OH⁺ + SiF(OH)2 + 2e⁻ fragmentation channel of gas-phase SiF(OH)3 under electron impact by B2GP-PLYP-D3(BJ)//ωB97X-D3(BJ) (remark: not checked against measurements) -> thermochemical threshold energy at 0 K 18.76 eV
the gas-phase dissociative electron attachment e⁻ + VMe2 → VMe⁻ + CH3 by CCSD(T)//ωB97X-D3(BJ) (remark: not checked against measurements) -> thermochemical threshold energy at 0 K 1.76 eV
the gas-phase dissociative ionization e⁻ + InF(NH2)2 → InF(NH2) + NH2⁺ + 2 e⁻ by PBE0-D3(BJ)//ωB97X-D3(BJ) (remark: not checked against measurements) -> thermochemical threshold energy at 0 K 13.92 eV
process e⁻ + FeBr(CO)3 → FeBr(CO)2⁻ + CO (DEA, gas phase) by ωB97M-V//ωB97X-D3(BJ) (remark: not checked against measurements; the double hybrid and the other functionals disagree; a ground state's spin is unsure; spin-contaminated) -> thermochemical threshold energy at 0 K -1.32 eV